compound	space group	method	remark	result
orthorhombic AgPuTiS4	Imma, #74	r2SCAN meta-GGA	-	number of 4d electrons per silver atom in filled states 9.8; occupied Ag 4d band centre relative to EF -4.03 eV; number of 6d electrons per plutonium atom in filled states 2.2; number of 5f electrons per plutonium atom in filled states 5.3; occupied Pu 5f band centre relative to EF -1.12 eV; number of 3d electrons per titanium atom in filled states 2.6
orthorhombic MgFeB4	Pbam, #55	r2SCAN meta-GGA	-	shear modulus 170 GPa; Young's modulus 400 GPa; Poisson's ratio ν 0.18; calculated density 4.03 g/cm3; bulk modulus of elasticity 205 GPa; universal anisotropy index A^U 0.19
Ba3InCl3F6	P63/m	r2SCAN meta-GGA	-	r2SCAN gap without SOC 4.87 eV
tetragonal K7O2I2Br	I4/mmm, #139	r2SCAN+rVV10	-	calculated minimum direct band gap with spin-orbit coupling 1.56 eV
Ba7In4Ge9	Fmm2	r2SCAN meta-GGA	-	V/N 31.3 Å³ per atom
rhombohedral Sc2Co3Al	R-3m, #166	r2SCAN meta-GGA	-	Sc-3d N(EF) per eV per Sc atom 0.57; Co-3d N(EF) per eV per Co atom 0.53; Al-3p N(EF) per eV per Al atom 0.40
tetragonal VWRhIr	I-4m2, #119	r2SCAN meta-GGA	-	shear modulus 147 GPa; Young's modulus 380 GPa; Poisson's ratio ν 0.29; calculated density 15.6 g/cm3; bulk modulus of elasticity 308 GPa; universal anisotropy index A^U 1.1
rhombohedral Mg8Ag6Zn	R-3, #148	r2SCAN meta-GGA	-	EFG tensor eigenvalue Vzz for Ag -3.25 ×10²¹ V/m²; Ag quadrupolar asymmetry parameter ηQ 0.32; EFG tensor eigenvalue Vzz for Zn 6.16 ×10²¹ V/m²; Zn quadrupolar asymmetry parameter ηQ 0.00; size of the Zn NMR quadrupolar coupling CQ 18.2 MHz; highest NQR transition frequency for Zn 5.45 MHz
rhombohedral Y3CoNi8	R-3m, #166	r2SCAN meta-GGA	metallic, and in good metals electrons carry most of the heat	ratio of bulk modulus to shear modulus 2.63; longitudinal elastic wave velocity (vl) 5.16 km s⁻¹; sound velocity vT (shear mode) 2.59 km s⁻¹; average speed of sound 2.91 km s⁻¹; Debye temperature 358 K; minimum lattice thermal conductivity κ_min 0.98 W/m-K
monoclinic La4Sn2P	C2/m, #12	r2SCAN meta-GGA	-	elastic stiffness constant C46 6.1 GPa
tetragonal TiNbGe2Sb2	P4mm, #99	r2SCAN meta-GGA	-	number of 4p electrons per germanium atom in filled states 2.8; occupied Ge 4p band centre relative to EF -3.76 eV; number of 5s electrons per antimony atom in filled states 1.6; occupied Sb 5s band centre relative to EF -9.54 eV; number of 5p electrons per antimony atom in filled states 3.4; occupied Sb 5p band centre relative to EF -3.26 eV
orthorhombic MgAg6Zn6	Immm, #71	r2SCAN meta-GGA	-	CIE 1976 lightness 91; CIE a* 0.00; yellowness (b*) 2; CIE 1976 a,b chroma 2
Ba2ZrSe4	P21/m	r2SCAN+SOC	-	energy separation of the spin-split valence bands 0.00 meV; valence-band spin-splitting coefficient α 0.00 eV Å; spin splitting ΔCB 0.00 meV; spin-splitting strength α in the conduction band 0.00 eV Å
tetragonal FePd	P4/nmm, #129	r2SCAN meta-GGA	-	real relative permittivity (n² − k²) at 633 nm -6.7; imaginary permittivity ε″ at 633 nm 21
monoclinic Na4NiRhO6	C2, #5	r2SCAN+U	-	shortest Rh–O distance 1.94 angstrom; shortest Ni–O distance 2.01 angstrom; shortest Na–O distance 2.23 angstrom
HgMnBr5	P-1	r2SCAN+U+rVV10	-	electron effective mass me* at 9° from a 1.3 mₑ; electron effective mass me* at 16° from c 2.1 mₑ; effective mass of electrons (3° from the normal to the a–c plane) 9.9 mₑ